Simulation summary

Task: estimate the DFT (r2SCAN) result for a neutral tantalum vacancy in Ti6TaSiC4 [P-6m2, no. 187] (48-atom cell).
Answer: density of states within about 0.4 eV of the Fermi level 0.383 states/eV per atom

Q: What does DFT (PBEsol) give for nickel-site zinc in TiNiGe [P-62m, no. 189] (16.7% Zn) (remark: doubtful: the average over energy may be far from the value at the Fermi level itself, and can even change the other way)?
A: The density of states within about 0.4 eV of the Fermi level is 0.687 states/eV per atom.

Q: What does SCAN+rVV10 give for Nb9Te16Se2 [Cm, no. 8] (far pair)?
A: The density of states within about 0.4 eV of the Fermi level is 0.424 states/eV per atom.

Task: estimate the SG4 result for indium-site ruthenium (site 1 of 2) in InSb-IV [Cmcm, no. 63] (1 in 12).
Answer: density of states within about 0.4 eV of the Fermi level 0.470 states/eV per atom

Q: What does DFT (PBEsol) give for Ni3Cd4 [I4/mmm]?
A: The density of states within about 0.4 eV of the Fermi level is 0.516 states/eV per atom.

Q: What does hybrid DFT (HSE06) give for V4CuAgGa2 [Pm]?
A: The density of states within about 0.4 eV of the Fermi level is 0.391 states/eV per atom and the energy of mixing from V2CuGa and V2AgGa in the P21/m structure is 9.678 meV/atom.

Task: estimate the HISS result for As substituting for Ge (5-fold site) in Ca2Ir4InGe3 [C222] (1 in 9).
Answer: density of states within about 0.4 eV of the Fermi level 0.248 states/eV per atom

Task: estimate the BLYP result for Pt5PbP [P4/mmm, no. 123].
Answer: density of states within about 0.4 eV of the Fermi level 0.368 states/eV per atom

Q: What does DFT (r2SCAN) give for LiAlCu6 [P4/mmm, no. 123]?
A: The density of states within about 0.4 eV of the Fermi level is 0.281 states/eV per atom and the energy of mixing from LiCu3 and AlCu3 in the Pm-3m structure is -15.62 meV/atom.

Q: What does DFT (PBEsol) give for BaInP [Pnma]?
A: The density of states within about 0.4 eV of the Fermi level is 0.198 states/eV per atom.

Q: What does r²SCAN+D3(BJ)-ATM give for La3Rh9B2Ge [P-3m1, no. 164]?
A: The density of states within about 0.4 eV of the Fermi level is 0.544 states/eV per atom.

Q: What does SOGGA give for a neutral titanium vacancy in TiMoMn4 [F-43m, no. 216] (24-atom cell)?
A: The density of states within about 0.4 eV of the Fermi level is 1.364 states/eV per atom.

Q: What does DFT (r2SCAN) give for RuCu3S4 [I-42m, no. 121]?
A: The density of states within about 0.4 eV of the Fermi level is 0.435 states/eV per atom.

Task: estimate the WC result for V6MoFe [P4/mmm].
Answer: density of states within about 0.4 eV of the Fermi level 1.069 states/eV per atom

Q: What does hybrid DFT (HSE06) give for a neutral selenium vacancy (4-fold site) in ScZr4Se8 [R-3m, no. 166] (26-atom cell)?
A: The density of states within about 0.4 eV of the Fermi level is 0.337 states/eV per atom.

Q: What does DFT (r2SCAN) give for chromium-site rhenium in AlB2-type CrB2 (1 in 8)?
A: The density of states within about 0.4 eV of the Fermi level is 0.356 states/eV per atom, the spin polarisation near the Fermi level is 38.62 %, the net spin moment of the cell is 14.8 μB and the largest spin moment on one atom is 2.106 μB.